Computed values

| compound | space group | case | functional | computed band gap [eV] |
|---|---|---|---|---|
| monoclinic ZrGeSiO6 | P2 | same cell size and shape as TiGeSiO6 | PBEsol | 4.78 |